Simulation summary

compound, symmetry, functional, largest spin moment on one atom [μB]
Tl4HgVO5, Cmcm, r2SCAN, 0.760
Sr2FeF6, Cmce, PBE+U, 3.780